First-principles data

| Formula | Space group | Method | Result |
|---|---|---|---|
| orthorhombic Sr₂CeS₄ | No. 55 | r²SCAN+rVV10 | elastic stiffness C11 98.2 GPa; elastic stiffness C12 35.7 GPa; elastic stiffness C13 38.3 GPa; elastic stiffness C22 66.3 GPa; elastic stiffness C23 41.4 GPa; elastic stiffness C33 100 GPa |
| monoclinic Cu₂HgSiTe₃S | No. 8 | r²SCAN+rVV10 | elastic stiffness C46 -1.9 GPa |